First-principles data

| Formula | Symmetry | Theory | Refractive index at long wavelengths | Electronic permittivity | Refractive index at 589 nm | Birefringence at long wavelengths | Birefringence at 589 nm | Abbe number |
|---|---|---|---|---|---|---|---|---|
| Na2ErPuO6 | #148 | r2SCAN shifted to the HSE06 gap | 2.14 | 4.57 | 2.26 | 0.013 | 0.019 | 11 |